{"formula": "triclinic Na₂BSO₄F₃", "sg": "#2", "xc": "r2SCAN", "elastic stiffness constant C45 [GPa]": 3.7, "elastic stiffness constant C46 [GPa]": -2.1, "elastic stiffness constant C56 [GPa]": 3.8}
{"formula": "orthorhombic Y₂RuPdAl₄", "sg": "#38", "xc": "r2SCAN", "elastic stiffness constant C11 [GPa]": 142, "elastic stiffness constant C12 [GPa]": 95.3, "elastic stiffness constant C13 [GPa]": 50.3, "elastic stiffness constant C22 [GPa]": 172, "elastic stiffness constant C23 [GPa]": 71.5, "elastic stiffness constant C33 [GPa]": 110}
{"formula": "Ag3Zn", "sg": "P63/mmc", "xc": "r2SCAN", "elastic stiffness constant C11 [GPa]": 145, "elastic stiffness constant C12 [GPa]": 93.6, "elastic stiffness constant C13 [GPa]": 73.3, "elastic stiffness constant C33 [GPa]": 170, "elastic stiffness constant C44 [GPa]": 14.5}
{"formula": "orthorhombic MnNiSi", "sg": "#62", "xc": "r2SCAN", "elastic stiffness constant C44 [GPa]": 113, "elastic stiffness constant C55 [GPa]": 89.7, "elastic stiffness constant C66 [GPa]": 122}